First-principles data

BAsO4 (space group I-4) (on the lattice of BPO4) was studied in rSCAN, where its calculated lowest direct band-gap energy E_dir equals 5.811 eV.
Within GGA-PBE, NiCoO2 (space group #166) (remark: doubtful) is found to have a DOS near EF (about ±0.2 eV) of 0.324 states/eV per atom.
Within GGA-PBEsol, bcc Na is found to have a DOS near EF (about ±0.2 eV) of 0.453 states/eV per atom, an average band velocity magnitude at EF of 10.81 10⁵ m/s, a polycrystalline shear modulus in the Voigt-Reuss-Hill approximation of 2.81 GPa, an isotropic Young's modulus in the Voigt–Reuss–Hill (VRH) scheme of 7.53 GPa, an elastic constant C11 of 8.81 GPa and an elastic constant C12 of 7.42 GPa. In experiments on Na (Im-3m), the shear modulus is 2.53 GPa, the Young's modulus is 6.8 GPa (bcc), the C11 is 7.3 GPa (cubic, single crystal, 298 K, adiabatic) and the C12 is 6.2 GPa (single crystal, 298 K, adiabatic).
Within PBE+D3, AlB5N6 (space group P-62m) is found to have an average electron effective mass of 0.99 mₑ.
YScGa2O6 (space group #164) was studied in SevenNet-0 (machine-learned potential), where its formation energy equals -2.72 eV atom⁻¹.
Within GGA-PBEsol, WTaCo6 (space group #187) (remark: doubtful) is found to have an atomic volume of 11.3 Å3/atom.
Within PET-OMat-S (machine-learned potential), Ge5C (space group #44) is found to have an atomic volume of 19.3 Å3/atom.
Within LDA (VWN), TaMoS4 (space group #187) is found to have a DOS near EF (about ±0.2 eV) of 0.395 states/eV per atom.
T-La2CuO4 (space group I4/mmm) was studied in GGA-PBE, where its DOS near EF (about ±0.4 eV) equals 0.160 states/eV per atom.
RuCoB2 (space group #11) was studied in WC, where its calculated VBM–CBM gap equals 0.00 eV.
NbMoC2 (space group #25) ((001) plane strained biaxially by +1%) was studied in GGA-PBEsol, where its DOS near EF (about ±0.2 eV) equals 0.627 states/eV per atom, its average band velocity magnitude at EF equals 3.706 10⁵ m/s, its E_strain equals 4.570 meV atom⁻¹ and its average in-plane stress (tensile positive) equals 6.612 GPa.
Within GGA-PBEsol, InAl2N3 (space group P3m1) (-4.5% biaxial strain in the (0001) plane) is found to have an atomic volume of 11.2 Å3/atom.
Within PBE+D3(BJ), Ca2Cu6P5 (space group I4/mmm) is found to have a DOS near EF (about ±0.4 eV) of 0.206 states/eV per atom.
Within GGA-PBE, Hg2SeTe (space group #115) is found to have a frequency of the lowest Γ-point optical mode (negative values denote imaginary frequencies) of 16.12 cm^-1.
Within LDA, wurtzite CdTe (space group P63mc) is found to have a frequency of the lowest Γ-point optical mode (negative values denote imaginary frequencies) of 27.98 cm^-1.
PdAu4Cu3Sn4 (space group C2/m) (-3.6% uniaxial strain along [001]) was studied in SevenNet-0 (machine-learned potential), where its atomic volume equals 19.0 Å3/atom.